Compound, Symmetry, Theory, Result
Ba2Pt3CuSn4, P-4m2, r2SCAN meta-GGA, "electrons per atom (filled shells, Ba 5p) 6.0; band centre from the Fermi level (filled shells, Ba 5p) -13.38 eV; electrons per atom (filled shells, Pt 5d) 9.1; band centre from the Fermi level (filled shells, Pt 5d) -3.29 eV; electrons per atom (filled shells, Cu 3d) 9.8; band centre from the Fermi level (filled shells, Cu 3d) -2.96 eV"
thallium cerium manganese selenide (Tl₄Ce₃MnSe₈), "R3̄m, rhombohedral", r2SCAN+rVV10, "electrons per atom (filled shells, Mn 3d) 5.3; band centre from the Fermi level (filled shells, Mn 3d) -3.18 eV; electrons per atom (filled shells, Se 4p) 4.6; band centre from the Fermi level (filled shells, Se 4p) -2.37 eV"
rubidium thallium neptunium selenide (Rb₄TlNp₃Se₈), "R3̄m, rhombohedral", r2SCAN+rVV10, "electrons per atom (filled shells, Np 5f) 4.1; band centre from the Fermi level (filled shells, Np 5f) -0.88 eV; electrons per atom (filled shells, Se 4p) 4.7; band centre from the Fermi level (filled shells, Se 4p) -2.35 eV"
La₂GeSe, "P4/mmm, tetragonal", r2SCAN+rVV10, "electrons per atom (filled shells, La 5d) 2.0; electrons per atom (filled shells, La 4f) 0.1; band centre from the Fermi level (filled shells, La 4f) -1.75 eV; electrons per atom (filled shells, Ge 4s) 1.4; band centre from the Fermi level (filled shells, Ge 4s) -7.40 eV; electrons per atom (filled shells, Ge 4p) 3.0"
sodium thallium cadmium chloride (NaTl₂CdCl₅), "Cmc2₁, orthorhombic", r2SCAN+rVV10, "electrons per atom (filled shells, Tl 6s) 1.9; band centre from the valence band top (filled shells, Tl 6s) -3.16 eV; electrons per atom (filled shells, Tl 6p) 0.8; electrons per atom (filled shells, Cd 4d) 10; band centre from the valence band top (filled shells, Cd 4d) -7.41 eV; electrons per atom (filled shells, Cl 3p) 5.6"
bismuth orthoborate, "Pna2₁, orthorhombic", r2SCAN meta-GGA, "electrons per atom (filled shells, Bi 6s) 1.8; band centre from the valence band top (filled shells, Bi 6s) -8.03 eV; electrons per atom (filled shells, Bi 6p) 1.3; band centre from the valence band top (filled shells, Bi 6p) -3.77 eV; electrons per atom (filled shells, B 2p) 1.0; band centre from the valence band top (filled shells, B 2p) -4.49 eV"
ZrRuSn, P-62m, r2SCAN meta-GGA, "electrons per atom (filled shells, Sn 5p) 2.8; band centre from the Fermi level (filled shells, Sn 5p) -3.36 eV"
tricalcium tungstate, "P2₁/c, monoclinic", r2SCAN meta-GGA, "electrons per atom (filled shells, W 5d) 3.0; band centre from the valence band top (filled shells, W 5d) -3.89 eV; electrons per atom (filled shells, O 2p) 5.1; band centre from the valence band top (filled shells, O 2p) -1.77 eV"